First-principles data

HSE06 run on monoclinic Ge4Ta3Zr2 (010) (P2_1/c), t_film = 10.4 Å finished: DOS within ~0.2 eV of E_F = 0.318 states/eV per atom
HISS run on ThCr2Si2-type Ir2Si2Tb finished: DOS within ~0.2 eV of E_F = 0.225 states/eV per atom, spin polarisation of the electronic states near the Fermi level = 11.68 %, maximum local spin moment = 6.058 μB [experimental value: ordered moment = 8.1 μB (I, for Tb)]